DFT results

## CdBe4S3Se2 (space group R3m), (11-20) surface, 3.6 Å film
DFT (PBEsol) results
surface energy γ: 0.35 J/m²

## Al4 Cu1 (010) (space group Immm), 7.7 Å thick layer
DFT (PBEsol) results
surface energy γ: 1.17 J/m²

## Ge2 S1 Te1 (010) (space group Cm), 13.9 Å thick layer
DFT (PBEsol) results
surface energy γ: 0.36 J/m²

## Br1 Cl4 Na5 (11-20) (space group R-3m), 4.0 Å thick layer
DFT (PBEsol) results
surface energy γ: 0.29 J/m²

## Ag1 Al1 (10-11) (space group R-3m), 7.7 Å thick layer
PW91 results
surface energy γ: 0.89 J/m²

## Ag1 Ti1 (110) (space group P4/nmm), 6.0 Å thick layer
WC results
remark: doubtful: it includes the strain energy of another functional's geometry
surface energy γ: 1.99 J/m²

## MoPt2 (space group Immm), (001) surface, 4.1 Å film
PET-OMAD-S (machine-learned potential) results
surface energy γ: 2.63 J/m²

## In1 O3 Sc1 (0001) (space group R-3), 9.5 Å thick layer
DFT (LDA) results
surface energy γ: 1.41 J/m²

## Co1 Cu1 N4 Sr4 (100) (space group C2/m), 12.4 Å thick layer
DFT (PBEsol) results
surface energy γ: 0.67 J/m²

## Ag3 Au1 S2 (0001) (space group R32), 11.0 Å thick layer
PBE+D3 results
remark: doubtful: it includes the strain energy of another functional's geometry
surface energy γ: 0.95 J/m²

## white tin (Sn), (100) slab, 11.9 Å thick layer
revPBE results
remark: doubtful: it includes the strain energy of another functional's geometry
surface energy γ: 0.32 J/m²
measured: Sn (I41/amd): mean surface energy = 0.68 J/m² (at the melting point)

## TiVSi4 (space group F222), (110) surface, 8.1 Å film
optB86b-vdW results
remark: doubtful: it includes the strain energy of another functional's geometry
surface energy γ: 2.60 J/m²

## WGeSi (space group Cmcm), (100) surface, 4.6 Å film
PET-OMat-S (machine-learned potential) results
surface energy γ: 1.69 J/m²

## Ag1 Se2 Sn1 (11-20) (space group R-3m), 4.1 Å thick layer
PET-MAD-S 1.6 (machine-learned potential) results
surface energy γ: 0.33 J/m²

## Au3 Cd2 (001) (space group C2/m), 14.2 Å thick layer
SevenNet-0 (machine-learned potential) results
surface energy γ: 0.54 J/m²

## C1 Hf2 N2 Ti1 (010) (space group Imm2), 9.0 Å thick layer
PBE+rVV10L results
remark: doubtful: it includes the strain energy of another functional's geometry
surface energy γ: 1.78 J/m²

## As1 Ga1 In1 Sb1 (11-20) (space group R3m), 8.8 Å thick layer
PET-OMAD-S (machine-learned potential) results
surface energy γ: 0.36 J/m²

## Fe1 Si2 (111) (space group Fm-3m), 15.6 Å thick layer
MACE-MPA-0 (machine-learned potential) results
surface energy γ: 1.17 J/m²

## C1 Si2 (110) (space group Imma), 3.8 Å thick layer
non-SCC DFTB (tight binding) results
surface energy γ: 0.98 J/m²

## rutile MgF2 (101) (space group P4_2/mnm), 5.2 Å thick layer
PET-MAD-S 1.6 (machine-learned potential) results
surface energy γ: 0.86 J/m²

## cubic AlSb (110), 15.4 Å thick layer
SevenNet-0 (machine-learned potential) results
surface energy γ: 0.46 J/m²

## alpha-cristobalite SiO2 (001), 8.9 Å thick layer
r2SCAN+D4 results
remark: doubtful: it includes the strain energy of another functional's geometry
surface energy γ: 2.21 J/m²
measured: SiO2 (amorphous): mean surface energy = 0.27 J/m² (surface enthalpy)

## Hf1 O4 Si1 (001) (space group P2_1/c), 5.0 Å thick layer
DFT (PBEsol) results
remark: doubtful: it includes the strain energy of another functional's geometry
surface energy γ: 1.14 J/m²

## As1 Ga3 P1 Sb1 (11-20) (space group P3m1), 4.1 Å thick layer
DFT (PBE) results
surface energy γ: 0.37 J/m²

## Al1 Ga1 N2 (11-20) (space group P3m1), 9.4 Å thick layer
DFT (PBEsol) results
surface energy γ: 2.15 J/m²

## Re1 Te2 (110) (space group Pa-3), 9.2 Å thick layer
PET-OMAD-S (machine-learned potential) results
surface energy γ: 0.86 J/m²

## In3 Pd2 (0001) (space group P-3m1), 11.3 Å thick layer
SevenNet-l3i5 (machine-learned potential) results
surface energy γ: 0.59 J/m²

## As2 Nb1 (010) (space group C2/m), 5.1 Å thick layer
DFT (PBE) results
surface energy γ: 1.58 J/m²

## Au2 Ca2 Pb1 (100) (space group P4/mbm), 11.9 Å thick layer
DFT (r2SCAN) results
remark: doubtful: it includes the strain energy of another functional's geometry
surface energy γ: 0.85 J/m²

## Mg3P2 (space group P-3m1), (11-20) surface, 12.4 Å film
DFT (PBE) results
remark: doubtful: it includes the strain energy of another functional's geometry
surface energy γ: 0.85 J/m²

## S1 Se1 Zn2 (010) (space group Pmc2_1), 13.7 Å thick layer
SevenNet-0 (machine-learned potential) results
surface energy γ: 0.33 J/m²

## AgAl3 (space group C2/m), (100) surface, 4.8 Å film
DFT (PBEsol) results
remark: doubtful: it includes the strain energy of another functional's geometry
surface energy γ: 0.92 J/m²